PBEsol predicts that Ba-doped rutile TiO2 with 1 Ba replacing Ti and 2 interstitial H per 16 formula units (lowest-energy arrangement identified, unstressed, P1, a ≤ b in the ideal rutile setting, single-domain constant-strain response at 0 K) (remark: the same calculation in r2SCAN+rVV10 missed its lab check; the rutile cell is partly reconstructed; the rutile cell can't hold a distortion that may lower it; the cell is polar, so this may be a frozen ferroelectric's response; undoped rutile TiO2 comes out much too soft) has an average total (electronic + ionic) dielectric constant of 99.6, a static dielectric constant along a of 94.7, a total (electronic + ionic) dielectric constant along b of 94.1 and a static dielectric constant along c of 110.
ωB97M-V//ωB97X-D3(BJ) predicts that the gas-phase dissociation BBr3(thf)⁺ → BBr3⁺ + THF (thf: tetrahydrofuran) (remark: not checked against measurements) has a ΔE_diss(0 K) of 2.39 eV.
r2SCAN gives the titanium-containing Σ = 3 (111)[1-10] symmetrical tilt (coherent twin) boundary in face-centred cubic Cu (substitutional at Cu site, 1.51 solute atoms/nm²) (remark: the solute's site lies off the boundary plane) a minimum Ti-Cu distance of 2.56 Å, a Q_Bader of solute Ti of 1.39 e and a normal expansion relative to the clean grain boundary of 0.03 Å.
r2SCAN gives B substituting for Si at the coincidence interface of B20 CoSi(001) with Ta-terminated WC-type TaN(0001) (one impurity atom per 1.54 nm², near-coincidence match of 8:21 surface cells, in-plane rotation 0°, misfit accommodated by straining TaN -0.5% and -1.5%) (remark: not checked against measurements; an idealized interface, with no sites tried inside the TaN; the host has moments that may be an artifact; the interface was relaxed in a higher electronic state) a min E_seg vs. substitutional solute in bulk CoSi (E_seg < 0: segregation favored) of -1.51 eV.